Relaxed structures from a DFT study of interstitial Ni at the P core of the 30° Shockley partial in InP (F-43m)

They can include metastable forms and reference structures, such as a clean host or a free molecule. Learned potentials proposed many of the starting structures, and made any amorphous part.

The defect in the dipole's cell (In288NiP288, charge +1, net moment 1 μB), relaxed in r2SCAN:
577
Lattice="22.3452 -20.4671 0.9988 21.172 20.4671 -0.9253 0 0 16.707" pbc="T T T"
P 13.005 9.799 -0.409
P 27.514 9.778 -0.252
In 15.434 10.636 -0.281
In 29.908 10.644 -0.336
P 15.465 13.2 -0.256
P 17.896 6.393 -0.233
P 25.143 6.375 -0.194
In 20.316 7.23 -0.194
In 27.545 7.225 -0.248
P 20.286 9.785 -0.208
In 22.7 10.629 -0.201
P 22.701 13.185 -0.162
In 17.892 14.044 -0.176
In 25.107 14.036 -0.194
In 25.215 3.821 -0.13
P 17.963 16.603 -0.084
P 25.134 16.591 -0.108
In 20.388 17.47 -0.058
P 13.546 -0.486 0.148
P 18.295 -3.83 0.214
In 27.992 -2.986 0.243
In 13.55 -3.043 0.285
P 30.528 -7.232 0.395
P 32.975 -3.748 0.379
In 11.179 -6.567 0.492
In 32.947 -6.332 0.488
P 11.228 -4.051 0.51
P 8.739 -7.283 0.627
In 6.352 -3.007 0.751
In 35.416 -2.931 0.844
P 6.405 -0.444 0.892
In 4.069 0.467 1.002
P 42.944 -0.438 1.094
In 40.548 0.426 1.152
P 4.41 3.002 1.25
P 35.608 -0.394 1.258
In 6.862 3.832 1.313
P 6.923 6.388 1.424
In 35.925 3.895 1.517
P 35.97 6.441 1.559
In 9.36 7.206 1.619
P 10.009 -0.627 1.663
P 11.896 2.917 1.726
P 33.522 3.125 1.693
In 31.144 7.285 1.708
P 31.131 9.828 1.734
In 11.794 10.671 1.665
In 14.288 3.858 1.808
P 14.241 6.408 1.752
P 28.761 6.385 1.832
In 16.671 7.238 1.843
P 16.654 9.795 1.818
In 26.313 10.629 1.844
P 19.192 2.985 1.942
In 28.818 3.828 1.902
P 21.528 6.381 1.902
In 23.939 7.226 1.896
P 23.906 9.781 1.885
In 19.076 10.636 1.877
P 19.093 13.195 1.915
P 26.308 13.184 1.88
In 21.508 14.046 1.935
P 31.265 -0.457 1.997
P 26.424 2.966 1.962
In 21.604 3.828 1.966
P 21.567 16.604 2.027
In 23.979 17.469 2.004
P 17 -0.416 2.096
P 24.174 -0.445 2.111
In 19.39 0.438 2.094
In 26.571 0.413 2.083
In 21.935 -16.62 2.249
In 12.305 0.406 2.171
P 19.525 -17.484 2.293
P 22.005 -14.063 2.336
In 24.422 -13.213 2.343
In 21.997 -6.398 2.339
P 21.933 -3.843 2.256
In 17.096 -2.969 2.309
In 24.343 -2.996 2.27
In 33.508 0.66 2.329
In 17.202 -13.188 2.4
P 24.445 -10.654 2.374
P 17.201 -10.635 2.432
In 19.612 -9.795 2.377
In 26.865 -9.811 2.419
P 26.855 -7.251 2.386
P 19.586 -7.241 2.357
In 14.759 -6.428 2.438
P 14.719 -3.877 2.381
P 29.23 -3.843 2.361
In 31.647 -2.96 2.402
In 29.276 -6.402 2.463
In 9.975 -3.094 2.499
P 31.727 -10.685 2.563
In 12.375 -9.822 2.569
P 12.358 -7.275 2.614
P 34.163 -7.219 2.602
In 7.536 -6.434 2.724
In 36.597 -6.401 2.823
P 7.569 -3.883 2.787
In 7.843 0.427 2.822
P 36.658 -3.839 2.911
In 39.106 -3.01 3.012
P 2.969 -0.439 3.103
P 39.365 -0.46 3.229
In 0.579 0.434 3.155
In 36.979 0.379 3.33
P 8.138 2.931 3.385
P 37.098 2.96 3.564
P 10.584 6.312 3.728
In 34.775 7.275 3.665
In 10.594 3.727 3.751
In 32.377 3.988 3.811
P 32.347 6.514 3.799
In 12.999 7.216 3.833
P 13.006 9.79 3.772
In 29.923 10.647 3.837
P 15.522 3.054 3.942
P 17.892 6.393 3.945
In 27.553 7.233 3.924
P 27.522 9.786 3.923
In 15.431 10.637 3.898
P 15.456 13.201 3.923
P 30.037 2.966 3.972
In 17.971 3.842 4.014
In 25.215 3.819 4.045
P 25.15 6.374 3.982
In 20.313 7.231 3.985
P 20.289 9.787 3.967
In 22.703 10.636 3.975
P 22.716 13.195 4.013
In 17.882 14.041 4.007
In 25.126 14.053 3.981
In 30.12 0.389 4.126
In 15.717 0.553 4.053
P 22.813 2.966 4.065
P 17.945 16.599 4.106
P 25.193 16.614 4.064
In 20.367 17.463 4.124
P 27.735 -0.456 4.207
P 20.582 -0.446 4.187
In 22.978 0.416 4.195
P 23.129 -17.476 4.334
In 25.552 -16.614 4.342
In 20.727 -2.999 4.339
In 18.319 -16.625 4.391
P 25.629 -14.057 4.435
In 20.799 -13.209 4.43
P 23.208 -7.245 4.436
In 18.381 -6.399 4.448
P 18.326 -3.845 4.374
P 25.563 -3.85 4.379
In 13.467 -3.053 4.429
In 27.98 -3 4.423
P 13.154 -0.472 4.449
P 18.39 -14.064 4.473
In 28.054 -13.212 4.503
P 20.813 -10.65 4.464
P 28.091 -10.649 4.518
In 16.002 -9.791 4.532
In 23.228 -9.803 4.458
P 15.974 -7.238 4.527
In 25.627 -6.406 4.463
P 32.989 -3.732 4.546
P 13.603 -10.652 4.626
In 30.518 -9.8 4.631
P 30.533 -7.225 4.569
In 11.108 -6.377 4.679
In 32.951 -6.318 4.66
P 11.056 -3.794 4.707
P 8.727 -7.269 4.802
In 6.437 -2.998 4.915
In 35.456 -2.976 5.011
P 6.736 -0.438 5.009
In 4.29 0.427 5.139
In 33.593 0.652 5.137
P 42.881 -0.445 5.289
In 40.496 0.429 5.361
P 4.445 2.981 5.414
P 35.838 -0.472 5.465
In 6.884 3.815 5.468
Ni 14.908 -1.179 5.587
P 6.933 6.378 5.587
In 35.956 3.903 5.667
P 35.981 6.447 5.739
In 9.363 7.206 5.786
In 11.794 10.673 5.838
P 11.828 2.893 5.934
P 33.572 3.101 5.867
P 14.227 6.358 5.942
In 31.141 7.294 5.907
P 31.131 9.836 5.918
In 14.256 3.79 6.039
In 28.815 3.831 6.038
P 28.759 6.388 6.007
In 16.654 7.217 6.024
P 16.648 9.778 5.993
In 26.306 10.618 6.018
P 19.17 2.957 6.118
P 26.422 2.966 6.138
In 21.586 3.809 6.142
P 21.52 6.366 6.077
In 23.931 7.215 6.067
P 23.899 9.771 6.06
In 19.071 10.626 6.053
P 19.095 13.185 6.088
P 26.297 13.172 6.061
In 21.51 14.043 6.106
P 31.479 -0.383 6.203
In 19.334 0.4 6.234
P 21.574 16.601 6.192
In 23.985 17.477 6.161
P 16.913 -0.459 6.288
P 24.16 -0.447 6.308
In 26.552 0.414 6.287
In 21.926 -16.616 6.427
P 21.927 -3.84 6.449
P 19.514 -17.481 6.469
P 22.002 -14.059 6.512
In 24.417 -13.201 6.52
P 24.447 -10.644 6.549
P 19.583 -7.237 6.544
In 21.995 -6.395 6.521
P 29.259 -3.82 6.531
In 17.139 -3.008 6.463
In 24.338 -2.998 6.453
In 17.212 -13.184 6.573
P 17.205 -10.632 6.614
In 19.615 -9.792 6.558
In 26.869 -9.801 6.598
P 26.867 -7.239 6.562
In 14.755 -6.387 6.611
In 29.289 -6.385 6.636
P 14.716 -3.812 6.559
In 31.677 -2.914 6.57
In 12.043 0.403 6.593
P 31.728 -10.686 6.736
In 12.377 -9.821 6.708
P 12.362 -7.274 6.708
P 34.161 -7.218 6.776
In 7.525 -6.454 6.91
In 9.931 -3.103 6.935
In 36.597 -6.409 7.011
P 7.53 -3.907 7.005
P 36.651 -3.848 7.115
In 39.091 -2.997 7.201
P 3.003 -0.428 7.194
In 7.667 0.446 7.248
In 0.609 0.435 7.277
P 39.316 -0.444 7.455
In 36.936 0.464 7.567
P 8.085 2.965 7.587
P 9.906 -0.636 7.782
P 37.106 3.013 7.75
In 34.766 7.288 7.836
In 10.553 3.753 7.949
P 10.571 6.33 7.91
P 13.005 9.791 7.945
In 32.367 3.903 7.951
P 32.36 6.453 7.971
In 12.994 7.218 8.007
In 29.905 10.641 8.015
P 15.544 2.978 8.14
P 30.006 3.002 8.144
P 17.891 6.385 8.121
In 27.542 7.22 8.099
P 20.283 9.78 8.145
P 27.511 9.774 8.099
In 15.434 10.628 8.075
P 15.468 13.191 8.099
In 30.201 0.46 8.239
P 22.803 2.963 8.241
In 17.958 3.833 8.192
In 25.207 3.817 8.217
P 25.138 6.371 8.159
In 20.31 7.224 8.159
In 22.696 10.626 8.151
P 22.698 13.182 8.191
In 17.893 14.039 8.179
In 25.104 14.034 8.158
P 25.13 16.589 8.243
P 17.967 16.598 8.271
In 20.392 17.467 8.297
P 20.515 -0.438 8.372
P 27.812 -0.437 8.365
In 15.844 0.446 8.399
In 22.923 0.409 8.37
P 23.139 -17.476 8.499
In 25.562 -16.615 8.501
In 20.703 -2.989 8.525
P 13.501 -0.475 8.51
In 18.341 -16.613 8.576
P 25.633 -14.059 8.601
In 20.806 -13.204 8.609
P 20.822 -10.647 8.64
In 23.235 -9.799 8.637
P 23.219 -7.241 8.612
In 18.368 -6.399 8.636
In 25.636 -6.397 8.638
P 18.303 -3.847 8.58
P 25.581 -3.839 8.553
In 27.999 -2.987 8.59
P 18.397 -14.056 8.651
In 28.061 -13.224 8.67
P 28.092 -10.658 8.692
In 15.986 -9.788 8.705
P 15.955 -7.232 8.702
P 30.528 -7.23 8.745
P 32.97 -3.744 8.726
In 13.537 -3.029 8.676
P 13.576 -10.627 8.804
In 30.517 -9.806 8.805
In 11.174 -6.569 8.846
In 32.947 -6.331 8.837
P 11.221 -4.055 8.87
P 8.735 -7.286 8.98
In 6.347 -3.007 9.099
In 35.414 -2.963 9.19
P 6.384 -0.445 9.246
In 4.053 0.468 9.356
P 42.963 -0.442 9.455
In 40.573 0.426 9.515
P 35.656 -0.417 9.616
P 4.404 3.002 9.603
In 6.856 3.832 9.666
P 6.92 6.389 9.778
In 35.962 3.911 9.862
P 35.975 6.451 9.91
P 9.962 -0.643 10.021
In 9.356 7.207 9.975
In 11.794 10.668 10.016
P 11.882 2.921 10.077
P 33.546 3.154 10.07
P 14.24 6.386 10.114
In 31.141 7.292 10.057
P 31.13 9.834 10.088
In 14.291 3.829 10.194
In 28.807 3.838 10.239
P 28.758 6.392 10.184
In 16.666 7.226 10.2
In 23.931 7.222 10.247
P 16.653 9.785 10.174
P 23.901 9.777 10.237
In 19.073 10.629 10.232
In 26.308 10.625 10.195
P 26.303 13.18 10.232
P 19.177 2.972 10.299
P 26.418 2.968 10.311
In 21.589 3.82 10.319
P 21.521 6.374 10.255
P 19.093 13.188 10.27
In 21.508 14.041 10.289
P 31.306 -0.45 10.403
In 26.567 0.417 10.425
P 21.567 16.6 10.382
In 23.979 17.467 10.358
P 16.939 -0.433 10.538
P 24.172 -0.445 10.454
In 12.233 0.41 10.521
In 19.337 0.422 10.473
In 33.546 0.676 10.504
P 19.535 -17.483 10.645
In 21.944 -16.618 10.602
P 21.935 -3.84 10.615
In 24.345 -2.995 10.624
P 22.009 -14.061 10.689
In 17.211 -13.184 10.748
In 24.425 -13.211 10.696
P 24.448 -10.652 10.726
In 19.617 -9.797 10.732
P 19.591 -7.244 10.717
P 26.86 -7.247 10.739
In 22 -6.395 10.693
P 29.239 -3.836 10.714
In 17.1 -2.984 10.661
P 17.205 -10.634 10.779
In 26.868 -9.808 10.772
In 14.752 -6.406 10.806
In 29.281 -6.399 10.814
P 14.708 -3.851 10.778
In 31.664 -2.979 10.767
P 31.725 -10.684 10.917
In 12.374 -9.817 10.923
In 9.956 -3.108 10.854
P 12.356 -7.269 10.97
P 34.163 -7.222 10.952
In 7.53 -6.439 11.076
P 7.553 -3.889 11.14
In 36.6 -6.411 11.176
In 7.816 0.427 11.178
P 36.661 -3.846 11.263
In 39.11 -3.016 11.365
P 2.972 -0.441 11.465
In 0.586 0.435 11.518
P 39.369 -0.463 11.586
In 37.003 0.409 11.675
P 8.13 2.93 11.739
P 37.115 2.976 11.917
In 34.777 7.276 12.017
In 10.587 3.726 12.105
P 10.582 6.311 12.084
P 13.004 9.789 12.124
In 32.342 4.004 12.161
P 32.345 6.522 12.151
In 12.997 7.216 12.183
In 29.924 10.659 12.188
P 15.521 2.971 12.314
P 30.013 2.985 12.324
P 17.886 6.374 12.301
P 25.148 6.38 12.333
In 20.305 7.221 12.338
In 27.549 7.242 12.274
P 20.286 9.779 12.322
P 27.523 9.795 12.275
In 15.43 10.635 12.252
In 22.7 10.632 12.329
P 15.456 13.2 12.279
In 25.125 14.05 12.335
P 22.811 2.969 12.413
In 17.949 3.816 12.372
In 25.209 3.825 12.392
P 22.715 13.191 12.367
In 17.883 14.038 12.36
P 25.19 16.611 12.419
P 20.586 -0.441 12.542
In 22.976 0.418 12.535
In 30.094 0.422 12.485
P 17.946 16.597 12.461
In 20.369 17.461 12.479
P 27.729 -0.456 12.551
In 15.652 0.425 12.578
P 23.131 -17.475 12.691
In 18.343 -16.619 12.745
In 25.552 -16.613 12.698
P 18.323 -3.846 12.737
P 25.568 -3.848 12.732
In 20.723 -2.992 12.696
P 13.216 -0.435 12.744
P 18.394 -14.061 12.824
P 25.628 -14.057 12.79
In 20.805 -13.207 12.784
P 20.817 -10.65 12.819
In 23.232 -9.802 12.811
P 23.212 -7.245 12.789
In 18.382 -6.399 12.804
In 25.63 -6.405 12.817
In 13.474 -2.986 12.839
In 27.985 -3.001 12.777
In 28.053 -13.212 12.858
P 28.089 -10.649 12.873
In 16.005 -9.8 12.88
P 15.979 -7.251 12.874
P 30.529 -7.227 12.924
P 32.985 -3.75 12.909
P 13.603 -10.653 12.978
In 30.516 -9.802 12.985
In 11.114 -6.359 13.033
In 32.951 -6.338 13.016
P 11.058 -3.769 13.06
P 8.732 -7.257 13.156
In 6.433 -3.001 13.271
In 35.444 -2.997 13.354
P 6.737 -0.442 13.371
In 4.293 0.426 13.5
P 42.879 -0.446 13.647
In 40.495 0.432 13.72
In 33.548 0.669 13.663
P 35.789 -0.464 13.764
P 4.444 2.981 13.77
In 6.883 3.816 13.824
P 6.932 6.378 13.942
In 35.969 3.908 14.02
P 35.977 6.449 14.092
In 9.362 7.205 14.142
P 33.561 3.132 14.206
In 11.793 10.672 14.191
P 11.84 2.886 14.284
P 14.227 6.366 14.293
In 31.134 7.304 14.259
P 16.649 9.78 14.347
P 31.128 9.843 14.269
In 14.269 3.801 14.373
In 28.795 3.847 14.399
P 21.527 6.376 14.431
P 28.753 6.4 14.359
In 16.655 7.219 14.374
In 23.936 7.222 14.422
P 23.903 9.777 14.414
In 19.072 10.626 14.407
In 26.309 10.623 14.373
P 19.096 13.185 14.442
P 26.3 13.176 14.416
P 31.426 -0.407 14.549
P 19.191 2.975 14.472
P 26.411 2.97 14.486
In 21.602 3.822 14.495
In 21.511 14.043 14.46
P 21.575 16.601 14.547
In 23.986 17.476 14.517
P 16.981 -0.444 14.6
P 24.156 -0.449 14.645
In 19.371 0.426 14.602
In 26.538 0.417 14.629
P 19.516 -17.48 14.829
In 21.929 -16.616 14.785
P 21.928 -3.843 14.799
In 17.107 -2.994 14.811
In 24.339 -2.999 14.805
P 22.002 -14.059 14.868
In 17.213 -13.189 14.926
In 24.417 -13.201 14.876
P 24.447 -10.644 14.903
In 19.615 -9.793 14.912
P 19.585 -7.239 14.898
P 26.866 -7.24 14.917
In 21.996 -6.398 14.873
P 14.716 -3.862 14.887
P 29.255 -3.821 14.89
In 31.68 -2.945 14.94
In 12.105 0.405 14.942
P 17.207 -10.639 14.963
In 26.869 -9.801 14.953
In 14.761 -6.416 14.959
In 29.288 -6.388 14.994
P 31.728 -10.687 15.09
In 12.376 -9.823 15.06
P 12.361 -7.276 15.059
P 34.161 -7.22 15.133
In 7.529 -6.45 15.266
In 9.928 -3.098 15.289
In 36.594 -6.4 15.363
P 7.53 -3.903 15.361
P 36.642 -3.835 15.467
In 39.086 -2.997 15.551
P 3.006 -0.429 15.553
In 0.611 0.435 15.634
In 7.69 0.445 15.602
P 39.276 -0.439 15.791
In 36.888 0.466 15.929
P 8.092 2.966 15.94
P 9.943 -0.625 16.124
P 37.092 3.013 16.108
In 34.763 7.284 16.197
In 10.563 3.744 16.302
In 32.347 3.909 16.325
P 10.575 6.324 16.262
P 32.353 6.457 16.315
In 12.991 7.228 16.354
P 15.556 2.986 16.479
P 29.989 3.002 16.489
In 17.971 3.842 16.54
In 30.158 0.46 16.602
P 22.814 2.967 16.595
P 20.56 -0.437 16.716
P 27.776 -0.44 16.704
In 22.957 0.414 16.721
In 15.874 0.453 16.684
P 23.14 -17.477 16.857
In 18.331 -16.615 16.932
In 25.563 -16.616 16.857
P 25.576 -3.843 16.906
In 20.703 -2.989 16.872
P 18.391 -14.057 17.007
P 25.632 -14.06 16.956
In 20.802 -13.206 16.964
In 28.061 -13.225 17.025
P 28.091 -10.659 17.047
P 20.819 -10.65 16.995
In 23.233 -9.802 16.991
P 15.964 -7.25 17.047
P 23.216 -7.245 16.965
In 18.367 -6.387 16.983
In 25.633 -6.4 16.993
In 15.99 -9.802 17.056
P 13.576 -10.63 17.155
In 30.516 -9.807 17.16
